Simulation summary

(110)-oriented tetragonal HgNi2Si surface (P4/mmm), 16.1 Å thick / SevenNet-l3i5 (machine-learned potential) / surface energy σ: 0.53 J m⁻²
VAl (P4/mmm), (110) surface, 7.6 Å film / PBEsol (remark: doubtful: it includes the strain energy of another functional's geometry) / surface energy σ: 2.02 J m⁻²
(001)-oriented rock-salt scandium mononitride surface, 4.5 Å thick / PBE / surface energy σ: 1.16 J m⁻²
(0001)-oriented dhcp elemental silver surface, 16.3 Å thick / PET-MAD-S 1.6 (machine-learned potential) / surface energy σ: 0.91 J m⁻²; vs lab value: Ag (Fm-3m): mean surface energy = 1.14 J/m² (crystal-vapour)
(110)-oriented tetragonal NiPdMn2 surface (P4/mmm), 6.1 Å thick / PBEsol / surface energy σ: 1.89 J m⁻²
Pb2ZrTiO6 (Amm2), (010) surface, 8.0 Å film / PBEsol / surface energy σ: 0.77 J m⁻²
RhPtO4 (Cmmm), (010) surface, 6.5 Å film / MACE-MPA-0 (machine-learned potential) / surface energy σ: 0.68 J m⁻²
(11-20)-oriented layered α-lithium metaaluminate surface, 5.6 Å thick / PBE (remark: doubtful: it includes the strain energy of another functional's geometry) / surface energy σ: 1.92 J m⁻²
(0001)-oriented alpha-quartz germanium oxide surface, 7.7 Å thick / r2SCAN (remark: doubtful: it includes the strain energy of another functional's geometry) / surface energy σ: 0.92 J m⁻²
(11-20)-oriented trigonal Zn2SeTe surface (P3m1), 8.3 Å thick / LDA (remark: doubtful: it includes the strain energy of another functional's geometry) / surface energy σ: 0.44 J m⁻²
La2Ni2In (P4/mbm), (101) surface, 5.2 Å film / PET-OMat-S (machine-learned potential) / surface energy σ: 0.83 J m⁻²
(111)-oriented cubic argentous oxide surface (Pn-3m), 10.9 Å thick / LDA (remark: doubtful: it includes the strain energy of another functional's geometry) / surface energy σ: 0.74 J m⁻²
(11-20)-oriented trigonal AlScIn2As4 surface (P3m1), 10.6 Å thick / PBEsol / surface energy σ: 0.58 J m⁻²
(100)-oriented ferroelectric orthorhombic zirconium oxide surface, 13.1 Å thick / PBEsol / surface energy σ: 1.45 J m⁻²; vs lab value: ZrO2 (monoclinic, P21/c): mean surface energy = 1.9 J/m² (surface enthalpy, derived from experimental data)
GeSiO4 (C2221), (110) surface, 5.1 Å film / LDA / surface energy σ: 0.80 J m⁻²
(11-20)-oriented hexagonal MoTiN2 surface (P-6m2), 5.7 Å thick / LDA (remark: doubtful: it includes the strain energy of another functional's geometry) / surface energy σ: 3.24 J m⁻²
Fe3Co (Immm), (010) surface, 5.9 Å film / LDA (remark: doubtful: it includes the strain energy of another functional's geometry) / surface energy σ: 3.05 J m⁻²
(10-10)-oriented wurtzite zinc(II) sulfide surface (P63mc), 6.7 Å thick / PBEsol+D3(BJ) (remark: doubtful: it includes the strain energy of another functional's geometry) / surface energy σ: 0.68 J m⁻²
(100)-oriented monoclinic CoRuSi2 surface (P21), 13.8 Å thick / LDA (remark: doubtful: it includes the strain energy of another functional's geometry) / surface energy σ: 2.93 J m⁻²
(100)-oriented tetragonal NiCoHfSi2 surface (I-4m2), 3.7 Å thick / PBEsol / surface energy σ: 2.38 J m⁻²
ZrTa2C3 (I4/mmm), (001) surface, 13.5 Å film / LDA (remark: doubtful: it includes the strain energy of another functional's geometry) / surface energy σ: 2.14 J m⁻²
(100)-oriented rutile stannic oxide surface, 12.0 Å thick / PET-OMat-S+D3(BJ) (machine-learned potential) / surface energy σ: 1.44 J m⁻²
RbCl (Pm-3m), (110) surface, 8.2 Å film / PBEsol+D3 / surface energy σ: 0.39 J m⁻²
(11-20)-oriented anti-CdCl2-type cesium monoxide surface (R-3m), 6.2 Å thick / TPSS (remark: doubtful: it includes the strain energy of another functional's geometry) / surface energy σ: 0.17 J m⁻²